{"compound": "monoclinic B4Al2Sb2PN3", "space_group": "Pm, #6", "method": "PBEsol", "average first-shell bond length around the B site [Å]": 1.773}